According to LAK on r2SCAN geometries, a Ga atom (bonded to 4 O at 1.82 to 1.90 Å) in Ga-Zn-O in the amorphous phase (Ga:Zn at. ratio 1:5) (quenched structure 5, no defects) (remark: such values missed their lab check; a learned potential made the glass) has a quadrupole coupling C_Q of ⁷¹Ga of 12.1 MHz.
According to DD-PBE0 + transition-state theory with r2SCAN prefactors, V_O defect in amorphous In-Ga-Zn oxide, In/Ga/Zn = 3/1/1 (168-atom model no. 6) (remark: a learned potential made the glass; not checked against measurements) has a log10 of the defect's diffusivity in cm²/s (at 100 °C, Fermi level at the conduction band minimum, with trapping at charge 0) of -23.1 and a log10 of the defect's diffusivity in cm²/s (at 200 °C, Fermi level at the conduction band minimum, with trapping at charge 0) of -18.1.
At the DD-PBE0 on HSE06 geometries level, Ca at the Ga position next to Si at the Ga position in monoclinic Ga2O3 (charge +1, spin 1/2, on the Ga site with 4 O at a mean 1.84 Å and the Ga site with 6 O at a mean 2.00 Å, about C1 symmetry, nucleus: Ga with 6 O at 1.93 to 2.06 Å, 2.06 Å from the atom with the most spin) shows a quadrupole coupling eQVzz/h of ⁶⁹Ga of 15.4 MHz and a net spin on the atom (in its Voronoi cell) of -0.005 electrons.
At the optB88-vdW//rev-vdW-DF2 level, a C2H5C5H4 overlayer on Co–Si-terminated CoSi2(110) (in-plane cell area 1.21 nm²) (remark: not checked against measurements; lies above a mixture of thinner and denser layers in rev-vdW-DF2) shows a mean formation energy per adsorbate (4.1 per nm², against CH4(g) and H2(g)) of 6.62 eV.
According to DLPNO-CCSD(T)/CBS//B3LYP-D4 plus ωB97M-V/SMD solvation, the process HF + Sn(OH)3(NHSnF3) → SnF4 + Sn(OH)3(NH2) in the aqueous phase (pure water as a continuum only, non-dissociated solutes at 1 mol/L) (remark: checked against only a few measurements; the continuum hydrates HF too weakly) has a Gibbs energy of reaction at 25 °C of -1.8 kJ/mol.
At the PBEsol on HSE06 geometries level, Mg at the In position next to Mo at the In position in cubic In2O3 (charge +1, spin 1/2, on the In site with 6 O at a mean 2.18 Å and the In site with 6 O at a mean 2.19 Å, about C1 symmetry, nucleus: In with 6 O at 2.11 to 2.43 Å, 3.41 Å from the atom with the most spin) shows a quadrupole coupling eQVzz/h of ¹¹⁵In of 118 MHz and a net spin on the atom (in its Voronoi cell) of 0.003 electrons.
According to harmonic transition-state theory on r2SCAN+rVV10//rev-vdW-DF2, the reaction Al(CH3CH(CH2)CH3)(EtCp)* → Al(CH3CH(CH2)CH3)* + (EtCp)* on Al-terminated NiAl(100) (remark: the same calculation in rev-vdW-DF2 missed its lab check on barriers; an adsorbate's ring lies on the surface, and has nearly left its metal; no saddle, as the path falls straight to the products) has a log10 of the forward rate constant in s⁻¹ (200 °C) of 12.7, a log10 of the forward rate constant in s⁻¹ (300 °C) of 12.8 and a log10 of the forward rate constant in s⁻¹ (400 °C) of 12.8.
At the DD-PBE0 on HSE06 geometries level, an Ag interstitial in corundum (Al2O3) (charge +2, spin 1/2, about Ci symmetry, nucleus: Ag with 6 O at 2.07 to 2.18 Å and 2 Al at 2.30 Å, part of the defect and with the most spin) shows a net spin on the atom (in its Voronoi cell) of 0.483 electrons.
According to rev-vdW-DF2, an ordered monolayer of the carboxylic acid C13H23F3O2 (R-COOH → RCOO* + H*, R = 12,12,12-trifluorododecyl, H* on a surface anion) on pristine m-HfO2(001) (Γ = 2.53 molecules nm⁻², 2/cell) (remark: not checked against measurements; the surface may rebuild to a lower form; includes a rearrangement of the surface) has a reaction energy per molecule (from the uncoated surface and the gas, negative if favourable) of -3.47 eV and a reaction energy per area (from the uncoated surface and the gas, negative if favourable) of -8.8 eV/nm².
According to rev-vdW-DF2, the reaction CuI* → Cu* + I* on Al/Cu-terminated η2-CuAl(001) (axes b < c < a) (remark: the saddle has no imaginary mode on a rigid slab) has a Cu-I distance in the transition state (breaking bond) of 4.05 Å, a net Bader charge on the adsorbate in the transition state of -1.41 e and a zero-point correction to the forward barrier of -0.01 eV.
According to LAK on r2SCAN geometries, an O atom (bonded to 2 Ga and 1 Zn; 2.71 Å from the defect) at interstitial H (charge -1; as H on metal; nearest metals Ga at 1.6 Å, Zn at 2.6 Å, Ga at 2.8 Å, Zn at 2.9 Å and In at 3.0 Å) in amorphous In-Ga-Zn oxide (In:Ga:Zn = 1:2:1) (remark: such values missed their lab check; a learned potential made the glass; usually not the lowest form at this charge; includes a lasting rearrangement of the glass) has a quadrupole coupling C_Q of ¹⁷O of 4.40 MHz.
At the r2SCAN level, Mg/Nb co-doped tetragonal HfO2 (P42/nmc) with 3.12% Mg and 6.25% Nb on the cation sites (no applied stress, one SQS realization with cell contents Hf29Nb2MgO64) (remark: not checked against measurements; the tetragonal cell is distorted, and is tetragonal only on average; the cell is held, and may deform if free) shows a mean optical permittivity of 4.72.
At the r2SCAN level, an In atom (neighbours O at 2.16, 2.18, 2.22, 2.24 and 2.37 Å; H at 1.77 Å; nearest metal Ga at 2.89 Å; 1.77 Å from the defect) at interstitial H (charge -1; as H on metal; nearest metals In at 1.8 Å, In at 2.7 Å, Zn at 2.8 Å, Zn at 2.9 Å and Zn at 3.5 Å) in amorphous In-Ga-Zn oxide (In:Ga:Zn = 2:1:1) (remark: such values missed their lab check, which had only other elements; a learned potential made the glass; usually not the lowest form at this charge) shows a quadrupole coupling C_Q of ¹¹⁵In of -213 MHz and a field-gradient asymmetry η of 0.47.
According to HSE06, N at the S position in zinc-blende ZnS (F-43m) (M_tot = 1 μ_B at q = +2, M_tot = 0 μ_B at q = +1) (remark: it has rearranged away from the named sites; such values missed their lab check) has an effective phonon energy (charge +2, along the +2/+1 configuration coordinate) of 14 meV, a relaxation energy (charge +1, from the geometry of charge +2) of 1.03 eV, a Huang Rhys factor (charge +1, from the geometry of charge +2) of 41, an effective phonon energy (charge +1, along the +2/+1 configuration coordinate) of 24 meV and an emission width at 0 K (electron capture at charge +2) of 0.21 eV.
According to r2SCAN-D4//ωB97X-D3(BJ), the gas-phase dissociation P(SMe)3 → P(SMe)2 + SMe (remark: not checked against measurements) has a bond dissociation energy at 0 K of 2.46 eV.
At the HSE06 level, V_O defect in amorphous In-Ga-Zn oxide, In/Ga/Zn = 2/1/2 (161-atom model no. 1) (remark: a learned potential made the glass; not checked against measurements; the RPA puts such levels lower in energy) shows a transition level below conduction band (+2/0, between each charge's most stable site) of -0.62 eV.
At the rev-vdW-DF2 level, the reaction Ru(dmpd)2* + O* → Ru(CH3C(CH)CHC(CH2)CH3)(dmpd)* + OH* on Ru(10-15) precovered with 5.9 O per nm² (1.69 nm² cell, dmpd: 2,4-dimethylpentadienyl) (remark: this method missed its lab check on clean surfaces' barriers; the layer rearranges into a higher form than its reference, and a lower one may exist; the search may have missed a lower arrangement of the layer; it binds differently on the clean surface; the clean surface's cell may differ in width) shows an energy of the transition state less that on the clean surface, both relative to the gas of 2.79 eV.
At the r2SCAN level, O on C's site at the Si core of the 90° Shockley partial in SiC (F-43m) (Burgers vector 1/6⟨112⟩, line along ⟨110⟩, glide plane (111), core structure: glide set, with the double-period reconstruction, one defect per 12.3 Å of line) (remark: this method missed its lab check in Si) shows a binding energy to the dislocation (positive if they attract, charge +2) of 0.78 eV, a binding energy to the dislocation (positive if they attract, charge +1) of 1.06 eV and a binding energy to the dislocation (positive if they attract, charge 0) of 1.52 eV.
According to HSE06-D3(BJ)//r2SCAN+rVV10, the reaction Mg-O-H* + SiMe3(NMe2) → Mg-O-SiMe3* + HNMe2 (next cycle's ligand exchange; following O-H* + MgCp2 → O-Mg(C5H5)* + CpH and then O-Mg(C5H5)* + H2O → O-Mg(OH)* + CpH; the grafted Mg is bonded to two O and one OH of the surface) on α-cristobalite SiO2(101) slab with 4.9 single Si–OH groups per square nanometer of surface (in-plane supercell area of 1.63 nm²) (remark: the reference surface relaxed to a lower form; the starting fragment isn't quite the equation's) has a calculated gap of the thin slab with its surface states (before the step) of 6.62 eV, a highest occupied level of the slab (before the step, relative to vacuum) of -7.90 eV and a lowest unoccupied level of the slab (before the step, relative to vacuum) of -1.29 eV.
According to HSE06 ΔSCF, a Ga atom (bonded to 1 F at 1.83 Å and 3 N at 1.92 to 1.93 Å; bonded to the added F; 1.1 Å into the Al0.25Ga0.75N from the interface at the Ga face (0001) of Al0.25Ga0.75N) at a Ga dangling bond (backed by three N) with added F (charge 0; 0.2 Å into the Al0.25Ga0.75N from the interface at the Ga face (0001) of Al0.25Ga0.75N) in a stack of Al2O3/Al0.25Ga0.75N(0001) interface (remark: atoms' shifts narrowly missed their lab check; one small model of the interface; the glass has partly ordered) has a core-level Ga 2p binding-energy shift (relative to the same atom without the defect) of 0.73 eV.
At the PBE0-D3(BJ) on r2SCAN+rVV10 geometries level, the reaction Si-O + NH3 → Si-NH2 + H-O of one molecule with one Si-O bond in non-crystalline Y2Si2O7 (at one 1.65 Å bond selected for low product energy, attacked Si coordinated by 4 O, leaving O by 1 Si and 2 Y, its other bonds at 92° and 122° to the breaking bond) (remark: barely checked against measurements; a learned potential made the glass; other bonds change too; probably about 0.2 eV too low, to judge by coupled cluster on molecules; the search is unsure in glasses with a metal) shows a transition-state energy (relative to the free gas and the empty glass) of 1.95 eV.
According to collision-limit rate theory on CCSD(T)//ωB97X-D3(BJ), the exchange reaction Hf(CH3)Cl3(g) + Al(CH3)3(g) → Hf(CH3)2Cl2(g) + Al(CH3)2Cl(g) (remark: not checked against measurements; no saddle was found, and the real rate may be far lower) has a log10 of an upper bound on the rate constant in cm³ molecule⁻¹ s⁻¹ (100 °C, high-pressure limit) of -12.2, a log10 of an upper bound on the rate constant in cm³ molecule⁻¹ s⁻¹ (200 °C, high-pressure limit) of -11.4, a log10 of an upper bound on the rate constant in cm³ molecule⁻¹ s⁻¹ (300 °C, high-pressure limit) of -10.9 and a log10 of an upper bound on the rate constant in cm³ molecule⁻¹ s⁻¹ (400 °C, high-pressure limit) of -10.5.
At the ωB97M-V/SMD//B3LYP-D4 with 12 explicit outer waters level, the solution equilibrium [Ga(H2O)6]^3+ + C6H6NO6^3- <=> [Ga(C6H6NO6)(H2O)2] + 4 H2O (water as solvent) (ligand, in any protonation state: nitrilotriacetate) (remark: this method missed its lab check; the method's mean absolute error on like measurements is 2.5 log units) shows a log10 of the binding constant at 25 °C of 25.7 and a standard Gibbs energy of reaction at 25 °C of -146.5 kJ/mol.
At the r2SCAN-D4/SMD//B3LYP-D4 level, Si-O bond breaking in Si(CH2Cl)(CH3)2-OSiH3 by acid hydrolysis with aqueous H3O⁺, as a cluster model of a silylated oxide or low-k film (reactants plus 3 explicit H2O, etchant conc. 1 M, direct non-adduct route) (remark: this method missed its lab check; the change with temperature is unreliable; probably too high, as the hydronium must stay beside the bond) shows a log10 of the Eyring rate per bond in s⁻¹ (80 °C, 1 mol/L of etchant) of -3.6 and a log10 of the Eyring rate per bond in s⁻¹ (160 °C, 1 mol/L of etchant) of -2.0.
At the ωB97M-V/SMD//B3LYP-D4 level, the second intermediate (Int2) for OH⁻ attack on SiF3-OSiH3 (a cluster representing SiO2) leading to Si–O bond rupture in water (6 further explicit waters, etchant at 1 mol/L, associative path; at this point: adduct) shows a Si-O Wiberg bond order (bond to the leaving group) of 0.53, an intrinsic atomic orbital charge on the central Si of 1.93 e and an intrinsic atomic orbital charge on the leaving O of -1.01 e.
At the optB88-vdW level, WSe2 (P63/mmc) (2H, uniaxial tensile stress along [10-10]) shows a true tensile stress (at 1% tensile strain) of 1.66 GPa, a true tensile stress (at 2.5% tensile strain) of 3.98 GPa, a true tensile stress (at 5% tensile strain) of 7.41 GPa, a true tensile stress (at 7.5% tensile strain) of 10.4 GPa, a true tensile stress (at 10% tensile strain) of 12.9 GPa and a true tensile stress (at 12.5% tensile strain) of 15.0 GPa.
At the r2SCAN ΔSCF on HSE06 geometries level, an O atom (bonded to 2 Hf at 1.90 to 1.94 Å with an angle of 137°; 2.7 Å from the defect's centre; 0.9 Å into the monoclinic HfO2 from the interface) at an O vacancy (charge 0; 3.5 Å into the monoclinic HfO2 from the interface) in a stack of monoclinic HfO2(001) on amorphous SiO2 (remark: atoms' shifts narrowly missed their lab check; one small model of the interface) shows a core-level O 1s binding-energy shift (relative to the same atom without the defect) of -0.05 eV.
At the PBEsol level, the band of the bend of SiH bonded to three Si (the higher in wavenumber of 2 such; one mode per cell) at the reacting site after the step Si-H* + Ir(acac)3 → Si-Ir(acac)2* + Hacac on dimerized Si(100) slab (2×1 reconstruction, one terminal H per dimer atom) (in-plane cell area of 1.2 nm²) (remark: not checked against measurements; the product may have lower forms) shows an infrared intensity (per cell, field normal to the surface) of 0.0 km/mol.
At the r2SCAN level, Si3Ge (P-4m2) with Mg on 2.08% of the Si sites (7.5×10²⁰ cm⁻³) (ordered alloy, periodic array of neutral dopants, site beside 2 Si and 2 Ge, at the undoped r2SCAN lattice, site symmetry mm2, no spin-orbit coupling) (remark: not checked against measurements; its carriers are neither clearly free nor bound; the valence band edge is ill-defined) shows a calculated mean energy of the impurity band in the gap (above the valence band edge) of 0.09 eV, a calculated bottom of the impurity band in the gap (above the valence band edge) of -0.07 eV, a calculated top of the impurity band in the gap (above the valence band edge) of 0.27 eV, a filling of the impurity band in the gap of 24 %, a share on Mg of the impurity band in the gap of 4 % and a share on Mg's neighbors of the impurity band in the gap of 31 %.
At the r2SCAN on r2SCAN+rVV10 geometries level, a surface W atom (bonded to 10 W, and to B and Cl of the adsorbate; level with the adsorbate-free surface's top heavy atom; one of 2 alike) beside the adsorbed product of the step BCl3 → BCl2* + Cl* on bare W(110) (coverage 0.88 per nm²) (remark: the product may have lower forms) shows a Bader charge of W (ground state) of 0.20 e and a Bader charge of W (with the core hole, counting its charge) of -0.38 e.
According to ωB97M-V/C-PCM//B3LYP-D4, cleavage of the Si-O bond of Si(CH3)2-O by HF2⁻ in aqueous solution, ring Si(CH3)2O(SiH2O) (cluster model of a low-k organosilicate) (3 additional explicit water molecules, 1 M etchant, associative mechanism) (remark: this method missed its lab check; no saddle was found, so a constrained structure stands in for it) has a Gibbs energy of the second transition state relative to the separated reactants (Si-O breaks, 25 °C) of 16.5 kJ/mol.
At the DD-r2SCAN level, Sc at the Al position next to a N vacancy in AlN (lowest formation energy configuration for each q) (remark: not checked against measurements) shows a lowest principal value of the elastic dipole (positive if it expands the crystal) (charge -1, Fermi level at the valence band top) of 1.2 eV, a middle principal value of the elastic dipole (positive if it expands the crystal) (charge -1, Fermi level at the valence band top) of 10.7 eV and a highest principal value of the elastic dipole (positive if it expands the crystal) (charge -1, Fermi level at the valence band top) of 15.2 eV.